Calculated properties

At the DFT (PBE) level, hexagonal iron germanide(10-10) surface (film thickness 14.3 Å) shows a mean nearest-neighbour (NN) spacing of 2.442 Å, a film thickness t from the outermost nuclear positions of 12.97 Å and a minimum distance between any two atoms of 2.368 Å. At the DFT (PBE) level, the (100) surface of InGa2As3 (Imm2) (6.1 Å film) shows a surface energy of 0.54 J m⁻².